First-principles data

interstitial H near the interface of Al2O3 on cation-terminated In0.5Ga0.5As(001), 5.1 Å into the amorphous Al2O3 from interface 1, the upper cation-terminated (001) face of In0.5Ga0.5As against Al2O3, bonded to 1 O at charge +1, bonded to 2 Al at charge -1; TASK (remark: one site in one model; shallow levels aren't counted; includes a wider rearrangement of the stack); stable charge state across the In₀.₅Ga₀.₅As band gap: 1 e